crystal; case; functional; remark; result
interstitial H near the interface of HfO2 on Ga-terminated GaAs(001); 0.1 Å into the GaAs from interface 2, the lower cation-terminated (001) face of GaAs against HfO2, bonded to 1 O at charge +1, bonded to 1 Ga + 1 Hf at charge -1; HISS; "one site in one model; a metastable level in HSE06; the H stays a proton, with its electrons on the stack's own atoms; the same calculation in HSE06 missed its lab check"; "transition level above valence band of GaAs (+1/0) 1.44 eV; transition level above valence band of GaAs (0/-1) 1.03 eV"
interstitial O close to the interface of Al2O3 on the Ga-terminated (001) surface of GaAs; 8.1 Å into the GaAs from interface 2, the lower cation-terminated (001) face of GaAs against Al2O3, bonded to 1 As + 1 Ga at charge 0, bonded to 4 Ga at charge -2; HSE; "one site in one model; this method missed its lab check"; "transition level above valence band of GaAs (0/-2) 1.21 eV; transition level below conduction band of GaAs (0/-2) 0.04 eV; transition level above valence band of amorphous Al2O3 (0/-2) 4.02 eV; transition level below conduction band of amorphous Al2O3 (0/-2) 1.42 eV"